Simulation summary

Calculations on Ir8As8Te3Se5 (P1) with r²SCAN+rVV10 yield a heat of formation of -0.57 eV per atom.

Calculations on LiMgPtGa (P63mc) with r²SCAN+rVV10 yield a heat of formation of -0.65 eV per atom.

Calculations on Bi1 Li8 O12 Pb2 Tl1 (C2) with r2SCAN yield a heat of formation of -1.55 eV per atom.

Calculations on Al1 Pt9 (P-1) with r2SCAN yield a heat of formation of -0.28 eV per atom.

Calculations on Cu1 Ge6 H4 Pr2 (C2/m) with r2SCAN yield a heat of formation of -0.29 eV per atom.

With r²SCAN+rVV10, we obtain for Cl6 Li3 Sc1 (P63/mcm) a heat of formation of -2.26 eV per atom.

Calculations on La3 Li3 Sb4 (I-43d) with r2SCAN yield a heat of formation of -1.04 eV per atom.

Calculations on BeAl2SnN4 (Pmn21) with HSEsol yield a heat of formation of -1.02 eV per atom.

With r²SCAN+rVV10, we obtain for Ga2 Os3 Sb5 (I-43m) a heat of formation of -0.06 eV per atom.

Calculations on As2 Fe1 Ga1 O8 (P3221) with r²SCAN+U yield a heat of formation of -1.63 eV per atom.

With r2SCAN, we obtain for K1 Nb8 O16 Sr3 (P21/m) (spin-paired calculation) a heat of formation of -2.82 eV per atom.

With r2SCAN, we obtain for Al5 Be1 Li4 Mg4 Na1 Te20 Zn5 (I-4) a heat of formation of -0.78 eV per atom.

Calculations on Ba1 Pb1 S2 (I41/amd) with r²SCAN+rVV10 yield a heat of formation of -1.55 eV per atom.

With r2SCAN, we obtain for Ac3 Bi1 C1 (Pnma) a heat of formation of -0.49 eV per atom.

Calculations on O9 Sn2 Ti4 (C2) with r2SCAN yield a heat of formation of -2.74 eV per atom.

Calculations on Zr3TiO8 (I-42m) with PBEsol yield a heat of formation of -3.40 eV per atom.

Calculations on As1 B2 P1 (P3m1) with r²SCAN+rVV10 yield a heat of formation of -0.27 eV per atom.

With r²SCAN+U, we obtain for Ni1 O6 U2 (P321) a heat of formation of -3.11 eV per atom.

With r2SCAN, we obtain for Al2 Hf5 N3 (R-3m) a heat of formation of -1.31 eV per atom.

With r2SCAN, we obtain for Co2 Cu1 Pd1 Te6 (P-31m) a heat of formation of -0.17 eV per atom.

With r2SCAN, we obtain for La2 Tl1 (P-6m2) a heat of formation of -0.42 eV per atom.

With r²SCAN+rVV10, we obtain for In4 Pb1 Te3 (I4/mcm) a heat of formation of -0.27 eV per atom.

Calculations on B2 Ge1 Hf2 (P63/mmc) with r2SCAN yield a heat of formation of -0.85 eV per atom.

With r2SCAN, we obtain for Hf2 Os1 W3 (R-3m) a heat of formation of -0.25 eV per atom.

With r2SCAN, we obtain for Al3 Ge1 N5 Zn1 (P1) a heat of formation of -1.07 eV per atom.

Calculations on calcium magnesium oxide (CaMgO2) (Pmmn) with r2SCAN yield a heat of formation of -3.00 eV per atom.

Calculations on C1 Cl1 F1 Y2 (R3m) with r²SCAN+rVV10 yield a heat of formation of -2.27 eV per atom.

Calculations on Cu3Ta2O8 (P-1) with r2SCAN yield a heat of formation of -1.98 eV per atom.

With r2SCAN, we obtain for As17 Nb24 S10 (Cm) a heat of formation of -0.91 eV per atom.

With r²SCAN+rVV10, we obtain for Cs1 I5 Th2 (P1) a heat of formation of -1.33 eV per atom.

With r²SCAN+rVV10, we obtain for Ba1 Mg2 N2 (P-3m1) a heat of formation of -0.81 eV per atom.

With r2SCAN, we obtain for lanthanum monogermanide (LaGe) (Cmcm) a heat of formation of -0.94 eV per atom.